DFT results

Crystal; System; Theory; Remark; Result
gaseous CH3CH2C(O)CH2; -; ωB97M-V//ωB97X-D3(BJ); not checked against measurements; first adiabatic ionization energy (cation relaxes to a rearranged structure) 6.61 eV
gaseous IrOCl2; name: dichlorooxoiridium; ωB97M-V//ωB97X-D3(BJ); not checked against measurements; "adiabatic ionization energy 9.81 eV; adiabatic electron affinity (EA_a) 2.89 eV; first VDE of the corresponding monoanion 3.50 eV"
gaseous Zn(CH2SiMe3)Cl; name: chloro(trimethylsilylmethyl)zinc; ωB97M-V//ωB97X-D3(BJ); not checked against measurements; "adiabatic ionization energy 9.15 eV; adiabatic electron affinity (EA_a) 0.38 eV; first VDE of the corresponding monoanion 1.42 eV"
gaseous Co(OMe); name: methoxocobalt; CCSD(T)//ωB97X-D3(BJ); "not checked against measurements; a ground state's spin is unsure"; "adiabatic ionization energy 7.58 eV; vertical electron affinity 1.25 eV; adiabatic electron affinity (EA_a) 1.30 eV"
gaseous B(CH2SiMe3)Cl; name: chloro(trimethylsilylmethyl)boron; ωB97M-V//ωB97X-D3(BJ); not checked against measurements; adiabatic ionization energy 5.91 eV
gaseous NbI5; name: niobium pentaiodide; r2SCAN-D4//ωB97X-D3(BJ); not checked against measurements; "first adiabatic ionization energy (cation relaxes to a rearranged structure) 8.01 eV; adiabatic electron affinity (EA_a) 3.32 eV"
gaseous SiOI; name: iodooxosilicon; PBE0-D3(BJ)//ωB97X-D3(BJ); -; adiabatic ionization energy 8.81 eV
gaseous SePh; name: phenylselenium; ωB97M-V//ωB97X-D3(BJ); not checked against measurements; adiabatic ionization energy 8.25 eV
gaseous AlCl2(NiPr2); name: dichloro(diisopropylamido)aluminium; r2SCAN-D4//ωB97X-D3(BJ); not checked against measurements; "adiabatic ionization energy 7.56 eV; adiabatic electron affinity (EA_a) 0.83 eV; first VDE of the corresponding monoanion 1.96 eV"
gaseous CH3CNC(CH3)3; -; ωB97M-V//ωB97X-D3(BJ); not checked against measurements; adiabatic ionization energy 5.26 eV
gaseous MoS3; name: molybdenum trisulfide; PBE0-D3(BJ)//ωB97X-D3(BJ); "not checked against measurements; the double hybrid and the other functionals disagree"; first adiabatic ionization energy (cation relaxes to a rearranged structure) 8.35 eV
gaseous PtOBr2; name: dibromooxoplatinum; B2GP-PLYP-D3(BJ)//ωB97X-D3(BJ); "not checked against measurements; a ground state's spin is unsure"; "adiabatic ionization energy 9.30 eV; vertical electron affinity 3.44 eV; adiabatic electron affinity (EA_a) 3.53 eV"